{"compound": "initially bare Cu(111), then modified (added Cl: 6.1 per nm²)", "system": "recoil ejection of CuCl from the surface, kick along the outward normal to the group CuCl as a whole with ligands that it shared with its neighbours, which has 9 Cu-Cu and 2 Cl-Cu bonds to the surface and whose Cu lies 1.86 Å below the highest atom, 0.66 nm² cell at 0 K, one trajectory after a recoil of 6.766 eV", "method": "r²SCAN molecular dynamics", "peak force opposing CuCl ejection [eV/Å]": 1.77, "vertical displacement of CuCl at maximum force [Å]": 0.630, "ejection angle from the surface normal as the CuCl clears the surface [°]": 29, "in-plane centre-of-mass kinetic energy of the CuCl group as it comes free [eV]": 0.15, "rovibrational kinetic energy of CuCl as it clears the surface [eV]": 0.24, "Ek(slab) when the CuCl gets clear of the surface [eV]": 0.69}